clean (101) face of TiO$_2$ in the anatase structure, Cl atom (bonded to Si, and to Ti of the surface; one of 2 alike) of intact adsorbed SiHCl3, coverage = 0.86/nm2
functional: HSE06 ΔSCF on r2SCAN+rVV10 geometries
remark: its lab check passed, but had no case like this; at best metastable, as a reacted form is lower
binding energy E$_b$ of the chlorine 2p3/2 level with respect to the vacuum level of the surface without adsorbates (calibrated to one measured line): 206.04 eV

silicon (100) surface in the 2×1 reconstruction with one chlorine atom bonded to each dimer atom, surface Cl atom (with no bond; accepting an H bond from N; 1.0 Å below the adsorbate-free surface's top heavy atom) beside reacted tBuNH2 (bonded to the surface, from which Cl came loose), coverage = 0.85/nm2
functional: HSE06 ΔSCF on r2SCAN+rVV10 geometries
remark: other products may be lower
binding energy E$_b$ of the chlorine 2p3/2 level with respect to the vacuum level of the surface without adsorbates (calibrated to one measured line): 202.94 eV

bare (111)-oriented rhodium surface, Cl atom (in Cl3W; bonded to W, and to Rh of the surface) of the adsorbed product of the step WCl4* → WCl3* + Cl* (earlier: WCl5 dissociates at its bond to Cl), coverage = 1.01/nm2
functional: PBEsol ΔSCF on r2SCAN+rVV10 geometries
remark: its lab check passed, but had no case like this; the product may have lower forms
Cl 2p3/2 core-level binding energy relative to E$_F$ (calibrated against one experimental peak): 198.86 eV

surface-hydroxylated bixbyite-structured Y$_2$O$_3$(111) bearing 3.1 bridge-bonded OH per nm², Cl atom (bonded to 2 Y of the surface) of reacted MoO2Cl2 (split into ClMoO2 (on O and Y) and Cl (on Y)), coverage = 0.52/nm2
functional: HSE06 ΔSCF on r2SCAN+rVV10 geometries
remark: its lab check passed, but had no case like this; other products may be lower
binding energy E$_b$ of the chlorine 2p3/2 level with respect to the vacuum level of the surface without adsorbates (calibrated to one measured line): 201.80 eV

diamond(111) with a full monolayer of H, one on each top C, Cl atom (in ClMoO2; bonded to Mo) of the adsorbed product of the step C-H* + MoO2Cl2 → C-MoO2Cl* + HCl, coverage = 1.14/nm2
functional: PBEsol ΔSCF on r2SCAN+rVV10 geometries
remark: its lab check passed, but had no case like this; the product may have lower forms; less sure, as electrons probably drifted into a level that the hole pulls down
binding energy E$_b$ of the chlorine 2p3/2 level with respect to the vacuum level of the surface without adsorbates (calibrated to one measured line): 203.55 eV

OH-terminated m-ZrO$_2$($\bar{1}$11) (4.5 bridging OH nm⁻²), Cl atom (bonded to Si, and to Zr of the surface; one of 2 alike) of intact adsorbed SiHCl3, coverage = 0.75/nm2
functional: PBEsol ΔSCF on r2SCAN+rVV10 geometries
remark: its lab check passed, but had no case like this; at best metastable, as a reacted form is lower; a bond of the surface opens
binding energy E$_b$ of the chlorine 2p3/2 level with respect to the vacuum level of the surface without adsorbates (calibrated to one measured line): 203.31 eV

bare (111)-oriented platinum surface, Cl atom (in BCl2; bonded to B, and to Pt of the surface) of the adsorbed product of the step BCl3 → BCl2* + Cl*, coverage = 0.94/nm2
functional: RPBE ΔSCF on r2SCAN+rVV10 geometries
remark: its lab check passed, but had no case like this; the program warned about the relaxation's electronic state; the product may have lower forms
Cl 2p3/2 core-level binding energy relative to E$_F$ (calibrated against one experimental peak): 198.56 eV

clean Si-Co-Si trilayer-terminated CoSi$_2$(111), Cl atom (bonded to Si and Co of the surface) of reacted MoOCl4 (split into Cl2MoO (on Co and Si), Cl (on Si) and Cl (on Co and Si)), coverage = 0.91/nm2
functional: RPBE ΔSCF on r2SCAN+rVV10 geometries
remark: its lab check passed, but had no case like this; other products may be lower
Cl 2p3/2 core-level binding energy relative to E$_F$ (calibrated against one experimental peak): 198.86 eV